First-principles data

crystal	space group	system	method	remark	mean electron effective mass [electron masses]
GeSn4Te5	I4	+2% biaxial strain in the (001) plane	PBEsol	doubtful: the gap is so narrow that the bands may be inverted	0.13